{"formula": "CuGaSeTe", "case": "two-dimensional (2D) nanosheet", "xc": "DFT-PBE", "computed VBM–CBM gap [eV]": 0.00}
{"formula": "orthorhombic PbPd3S4", "sg": "Pmmm, no. 47", "xc": "DFT-PBE", "DOS near E_F (about ±0.2 eV) [states/eV per atom]": 0.431}
{"formula": "hexagonal Ba3SnTa2O9", "sg": "P63/mmc, no. 194", "xc": "AM05", "directional harmonic mean hole mass ⟨1/m_h*⟩⁻¹ [m₀]": 0.876}
{"formula": "rhombohedral ordered Ge0.4Si0.6C", "sg": "R3m, no. 160", "xc": "optB88-vdW", "DOS near E_F (about ±0.2 eV) [states/eV per atom]": 0.127}
{"formula": "CaC2-type lanthanum dicarbide", "xc": "DFT (r2SCAN)", "remark": "without LO-TO splitting", "top zone-centre optical mode [1/cm]": 1689}
{"formula": "trigonal B2NSb", "sg": "P3m1, no. 156", "case": "+2% (0001) biaxial strain", "xc": "SevenNet-0 (machine-learned potential)", "remark": "doubtful: it relaxed to a cell whose proportions differ from the given one's by over 8%", "ΔE vs. the undeformed cell [meV/atom]": 7.723, "avg. in-plane stress (+ = tension) [GPa]": 5.204}
{"formula": "VF2", "sg": "P42/mnm", "xc": "DFT-PBE", "maximum local spin moment [Bohr magnetons]": 2.699}
{"formula": "InGa2Al2N5", "sg": "R3m", "xc": "MACE-MPA-0+D3(BJ) (machine-learned potential)", "elastic tensor component C44 [GPa]": 74.08, "VRH Poisson's ratio": 0.278, "calculated Vickers hardness (empirical relation) [GPa]": 13.56, "polycrystalline longitudinal sound velocity [km/s]": 7.386, "speed of sound (shear waves, polycrystal) [km/s]": 4.098, "Debye characteristic temperature from elastic data [K]": 597.8}
{"formula": "ScAl7N8", "sg": "Cm", "case": "+4.5% shear strain between [100] and [001]", "xc": "DFT (LDA)", "m_e* [m₀]": 0.34}
{"formula": "rhombohedral ordered Ga0.5Al0.5Sb", "sg": "R3m, no. 160", "xc": "DFT-PBEsol", "volume per atom [Å³/atom]": 29.0}
{"formula": "MgZnO2", "sg": "C2/m", "case": "on the lattice of MgMnO2", "xc": "r2SCAN+rVV10", "directional harmonic mean hole mass ⟨1/m_h*⟩⁻¹ [m₀]": 1.176}
{"formula": "rhombohedral PdAu", "sg": "R-3m, no. 166", "case": "+3.6% (10-10) biaxial strain", "xc": "DFT-PBEsol", "computed VBM–CBM gap [eV]": 0.00}